Computed values

Within transition-state theory on ωB97M-V//r2SCAN+rVV10, HfCl4 adsorbed on a full inhibitor layer of butyl(dimethylamino)dimethylsilane (bound by SiMe2(nBu)(NMe2) + H* → SiC6H15* + C2H7N; 2.1 per nm²), less one molecule per cell, on a-SiO2 (4.1 OH/nm²) (lateral cell area 1.45 nm², under 10 Pa of gas) (remark: not checked against measurements; one patch of a glass that a learned potential made; the slab has a lower form; with estimated vibrations) is found to have a log10 of the equilibrium fractional coverage by the intact molecule, ignoring reactions (250 °C) of -3.8.

Within transition-state theory on optB88-vdW//r2SCAN+rVV10, 3-hexyne adsorbed on a-Si3N4 slab terminated by NH2 (4.3 nm⁻²) and NH (4.3 nm⁻²) (lateral cell area 1.16 nm², under 10 Pa of gas) (remark: not checked against measurements; one patch of a glass that a learned potential made; the slab has a lower form) is found to have a log10 of the equilibrium fractional coverage by the intact molecule, ignoring reactions (250 °C) of -4.9.

Within transition-state theory on ωB97M-V//r2SCAN+rVV10, (cyclopentadienyl)tris(dimethylamido)hafnium adsorbed on a full inhibitor layer of (dimethylamino)trimethylsilane (bound by SiMe3(NMe2) + H* → SiC3H9* + C2H7N; 2.5 per nm²), less one molecule per cell, on a-HfO2 (6.7 OH/nm²) (lateral cell area 1.19 nm², under 10 Pa of gas) (remark: not checked against measurements; one patch of a glass that a learned potential made; with estimated vibrations) is found to have a log10 of the equilibrium fractional coverage by the intact molecule, ignoring reactions (250 °C) of -3.7.

Within transition-state theory on r2SCAN+rVV10, HfI4 adsorbed on a full inhibitor layer of ethanol (bound by EtOH → C2H5O* + ½ H2; 6.7 per nm²), less one molecule per cell, on bare tungsten(110) (lateral cell area 1.48 nm², under 10 Pa of gas) (remark: not checked against measurements; the reference layer relaxed to a lower form; with estimated vibrations) is found to have a log10 of the equilibrium fractional coverage by the intact molecule, ignoring reactions (250 °C) of -9.5.

Within transition-state theory on HSE06-D3(BJ)//r2SCAN+rVV10, H2O adsorbed on a full inhibitor layer of acetic acid (bound by AcOH + OH* → C2H3O2* + H2O; 5.4 per nm²) on amorphous Al2O3 with 7.2 OH per nm² (1.11 nm² cell, gas at 10 Pa) (remark: r2SCAN+rVV10 missed its lab check on layers' densities and losses; one patch of a glass that a learned potential made; the slab has a lower form) is found to have a log10 of the equilibrium fractional coverage by the intact molecule, ignoring reactions (250 °C) of -4.8.

Within transition-state theory on optB88-vdW//r2SCAN+rVV10, bis(tert-butylimido)bis(dimethylamido)molybdenum adsorbed on a full inhibitor layer of butanal (bound by butanal → C4H7O* + ½ H2; 5.9 per nm²) on bare molybdenum(110) (lateral cell area 1.54 nm², under 10 Pa of gas) (remark: not checked against measurements; with estimated vibrations) is found to have a log10 of the equilibrium fractional coverage by the intact molecule, ignoring reactions (250 °C) of -7.7.

(2,4-dimethylpentadienyl)(ethylcyclopentadienyl)ruthenium adsorbed on a full inhibitor layer of acetic acid (bound by AcOH → C2H3O2* + ½ H2; 7.6 per nm²) on bare ruthenium(0001) (lateral cell area 1.57 nm², under 10 Pa of gas) was studied in transition-state theory on optB88-vdW//r2SCAN+rVV10 (remark: not checked against measurements; with estimated vibrations), where its log10 of the equilibrium fractional coverage by the intact molecule, ignoring reactions (250 °C) equals -9.7.

Tetraisopropoxohafnium adsorbed on bare TiN(100) slab (lateral cell area 1.78 nm², under 10 Pa of gas) was studied in transition-state theory on r2SCAN+rVV10 (remark: not checked against measurements), where its log10 of the equilibrium fractional coverage by the intact molecule, ignoring reactions (250 °C) equals 0.0.